Calculated properties

1. substrate-free Hf₀.₅Zr₀.₅O₂ film 6 cation layers thick, cut parallel to the (001) plane of the monoclinic P21/c crystal, Hf and Zr in alternate planes, 2×1 cell, bare, doped with 1 Si for Hf per 53 Å² cell, dopants in the second cation layer at the face with the lower vacuum level before doping: r2SCAN+rVV10 (remark: not checked against measurements) average effective coordination number of Si 4.0, average Si bond length 1.672 Å, avg. Si partial charge (Bader) 3.20 e, avg. bond-vector change (far from dopants) 0.06 Å